## InGaZnO4 (amorphous), O atom (bonded to 1 In and 2 Ga; 2.67 Å from the defect) at an O vacancy holding one H (charge +1; as H on metal; the missing O was bonded to 1 In, 1 Ga and 1 Zn; nearest metals Zn at 2.0 Å, Ga at 2.0 Å, In at 2.5 Å, Ga at 2.7 Å and Ga at 3.1 Å)
r²SCAN results
remark: not checked against measurements; a learned potential made the glass; without the cell's charged background, about 0.2 eV higher per unit of positive charge; with the core hole its sign may differ
initial-state O 1s binding-energy shift (relative to its element's mean in the defect-free film): 0.01 eV
initial-state O 1s binding-energy shift (relative to the same atom without the defect): 0.21 eV